DFT results

Q: What does r2SCAN ΔSCF on r2SCAN+rVV10 geometries give for a surface Hf atom (bonded to 7 O, and to Cl of the adsorbate; 3.6 Å below the adsorbate-free surface's top heavy atom) beside intact adsorbed WCl6 on am-HfO2 with a surface OH concentration of 6.7 per nm² (0.84 nm⁻² coverage) (remark: its lab check passed, but had no case like this; one small patch, and a learned potential made the glass; at best metastable, as a reacted form is lower; a bond of the surface opens; less sure for a transition metal in a compound)?
A: The binding energy offset of the hafnium 4f7/2 photoemission peak from the substrate's own peak is 0.43 eV, the initial-state contribution to the Hf 4f7/2 core-level shift relative to the substrate peak is 0.53 eV and the final-state term of ΔE_B(Hf 4f7/2) relative to the substrate peak is -0.10 eV.